* bare c-TaN(100) (distorted), HfCl4 adsorbed on a full inhibitor layer of acetic acid (bound by AcOH → C2H3O2* + ½ H2; 5.2 per nm²), less one molecule per cell,, supercell area of 1.54 nm²: r2SCAN+rVV10 (remark: its electronic state is in doubt; the ideal slab's distortion is peculiar to this cell) shortest distance from the molecule's Cl to the surface's Ta 2.56 Å, shortest distance from the molecule's Hf to the surface's N 2.11 Å, z-position of the precursor Hf relative to the top heavy atom of the undisturbed layer -1.2 Å, Bader charge of the adsorbate -0.15 e